{"compound": "gaseous GeFCl", "system": "name: chlorofluorogermylene", "method": "ωB97M-V//ωB97X-D3(BJ)", "spin multiplicity of the ground state": 1}
{"compound": "gaseous GeF3", "method": "ωB97M-V//PBE0-D3(BJ)", "ground-state spin multiplicity": 2}
{"compound": "gaseous Cu(PMe3)⁻", "system": "in loosely held pieces, anion of: (trimethylphosphine)copper", "method": "ωB97M-V//ωB97X-D3(BJ)", "spin multiplicity of the ground state": 1}
{"compound": "gaseous IrBr3", "method": "ωB97M-V//PBE0-D3(BJ)", "remark": "a ground state's spin is unsure", "ground-state spin multiplicity": 3}
{"compound": "gaseous MoS2⁺", "system": "cation of: molybdenum disulfide", "method": "ωB97M-V//ωB97X-D3(BJ)", "spin multiplicity of the ground state": 2}
{"compound": "gaseous ZrF2(NH2)⁺", "system": "cation of: amidodifluorozirconium", "method": "ωB97M-V//ωB97X-D3(BJ)", "spin multiplicity of the ground state": 1}
{"compound": "gaseous InH2(OH2)⁻", "system": "in loosely held pieces, anion of: aquadihydridoindium", "method": "ωB97M-V//ωB97X-D3(BJ)", "spin multiplicity of the ground state": 1}
{"compound": "gaseous Ir(thd)(CO)⁺", "system": "cation of: carbonyl(2,2,6,6-tetramethyl-3,5-heptanedionato)iridium", "method": "ωB97M-V//ωB97X-D3(BJ)", "spin multiplicity of the ground state": 2}